Computed values

* trigonal Li2LaScHg2Sb4 (#164): r²SCAN magnetic moment 0.0 μB/atom
* monoclinic Si3Te5S (#14): r²SCAN magnetic moment 0.0 μB/atom
* perovskite MnVO3: r²SCAN (remark: the magnetic order is undecided) magnetic moment 1.2 μB/atom
* trigonal NiCuAl3 (#156): r²SCAN magnetic moment 0.0 μB/atom
* triclinic WSi12As6 (#2): r²SCAN magnetic moment 0.0 μB/atom
* orthorhombic Cs2ZnPb (#63): HSE magnetic moment 0.0 μB/atom
* hexagonal Ti3Cr2Ge3 (#193): r²SCAN magnetic moment 0.0 μB/atom
* triclinic TaSb3O8 (#2): r2SCAN+rVV10 magnetic moment 0.0 μB/atom